Formula, Space group, Functional, Formation energy [eV per atom]
Ba2Pd4Sb3P, P-4m2, DFT-r2SCAN, -0.82
Na5VO5 (sodium vanadium oxide), Pbcm, DFT-r2SCAN, -2.08
Ti-Pd-In compound TiPd8In2, C2/m, DFT-r2SCAN, -0.51
KCu4Sb2, R-3m, DFT-r2SCAN, -0.17
Sr2CaSnSe4 (strontium calcium tin selenide), P2/m, r2SCAN+rVV10, -1.85
Ca-Cu-Al compound Ca2Cu3Al2, C2/m, DFT-r2SCAN, -0.21
Sr-Mg-Cu-Zn compound Sr2MgCu4Zn3, P-4m2, DFT-r2SCAN, -0.10
Sc-Cu compound Sc3Cu, Pnma, DFT-r2SCAN, -0.13
Cs2NaScH6, Fm-3m, DFT-r2SCAN, -0.38
BaAgSb (barium silver antimonide), R3m, r2SCAN+rVV10, -0.82
Tl2CuCl2F2, Cmce, r2SCAN+U+rVV10, -1.47
KZn4(PO4)3, Pccn, DFT-r2SCAN, -2.21
Gd5As2O10F, P1, DFT-r2SCAN, -3.16
Mg2RuZn3, R-3m, DFT-r2SCAN, -0.24
MgFe6Ge4 (magnesium iron germanide), R-3m, DFT-r2SCAN, -0.05
PbTiO3-type Bi2ZnVO6, -, r2SCAN+U, -1.78
Li4AgI5, P3m1, r2SCAN+rVV10, -1.14
Rb2Mg2S3 (rubidium magnesium sulfide), C2/m, r2SCAN+rVV10, -1.56
Y8Pt3Se4S, R-3m, DFT-r2SCAN, -1.77
Y4GeO8, Pnma, DFT-r2SCAN, -3.45
Na3PS3, P213, DFT-r2SCAN, -1.03
Na3CrV2Te6 (sodium chromium vanadium telluride), C2/m, r2SCAN+rVV10, -0.76
Na2HfTe2S, C2/m, r2SCAN+rVV10, -1.28
Li13P4N10Cl3, Fm-3m, DFT-r2SCAN, -1.15
K6AlTe4Cl, P63mc, r2SCAN+rVV10, -1.38
BiCrSe2 (bismuth chromium selenide), P21/m, r2SCAN+rVV10, -0.60
C4H9Cl3Sn, P21/m, r2SCAN+rVV10, -0.41
ZnSc5S8 (zinc scandium sulfide), F-43m, DFT-r2SCAN, -1.97
Cs2PS4, P21/m, r2SCAN+rVV10, -0.91
Sc-Ni-Pt-Cu compound Sc2NiPt2Cu, Ibam, DFT-r2SCAN, -0.83
ScPd4Cu, C2/m, DFT-r2SCAN, -0.54
Cs2W(O2)4, P21/c, DFT-r2SCAN, -1.25